crystal  method  shortest bond from adsorbate C to surface Ru [Å]  longest C-C bond length within the adsorbate [Å]
adsorbed CH3C(CH2)C(C)CH2 on Ru(10-15)  rev-vdW-DF2  2.04  1.50